Formula	Space group	Functional	abs. cross section per particle volume (small sphere in water, 400–700 nm) [μm²/μm³]	abs. cross section per particle volume (small sphere in water, 700–1350 nm) [μm²/μm³]
La3SbSe2	Immm	r2SCAN+rVV10	13	22
SrYPt2As2	P63/mmc	DFT (r2SCAN)	21	6.0
Ir5In2Sn5	I4mm	DFT (r2SCAN)	12	6.1
Sr2Ca2Pd3	C2/m	DFT (r2SCAN)	32	8.2
Pt9Si2Sb	P4/mmm	DFT (r2SCAN)	7.2	2.9
SrAlAs	Pnma	r2SCAN+rVV10	9.3	3.9
CaRh2Ga2	I4/mmm	DFT (r2SCAN)	20	4.4
LaAg7Zn5	Imm2	DFT (r2SCAN)	24	2.7
SrAl3	P63/mmc	DFT (r2SCAN)	13	3.6
SnTa3Te6	P63/mcm	r2SCAN+rVV10	9.5	2.1
ScZrP	P-62m	DFT (r2SCAN)	17	3.5
ordered Mg2.5Zn0.5Au2	P4/mmm	DFT (r2SCAN)	6.6	1.7
Ni7Ga	Fm-3m	DFT (r2SCAN)	16	3.5
Sr3Cu4As4	P-3m1	DFT (r2SCAN)	13	10
YTe2	P4/nmm	r2SCAN+rVV10	11	11
Ga12Al6Sn	R-3m	DFT (r2SCAN)	4.6	1.2
V2WRu	P4/mmm	DFT (r2SCAN)	8.8	3.2
La2TaPt4Ge3	P-4m2	DFT (r2SCAN)	12	6.8
BaZn2Ga3	P6/mmm	DFT (r2SCAN)	11	3.7
LaPdCd2	Cmcm	DFT (r2SCAN)	16	6.1
BaCuGa2Si	Imm2	DFT (r2SCAN)	13	6.7
PbEu2S3	P-3m1	r2SCAN+rVV10	4.9	4.9
TaV	P63/mmc	DFT (r2SCAN)	9.0	2.8
Ti6Co2Pt	Immm	DFT (r2SCAN)	11	3.6
SrAu6Ga	R-3m	DFT (r2SCAN)	20	4.1
YNi3Zn2	Cmmm	DFT (r2SCAN)	20	5.0
TeSe	I4/mmm	r2SCAN+rVV10	4.4	0.80
SrCu3Al5	Cmcm	DFT (r2SCAN)	12	4.5
Y3NiAl	Pnma	DFT (r2SCAN)	20	5.4
Mg3Ir2PdIn3	P-62m	DFT (r2SCAN)	21	3.8
YbCrMnP2	I-4m2	DFT (r2SCAN)	14	5.5
La8Ag2Al	C2/m	DFT (r2SCAN)	18	4.0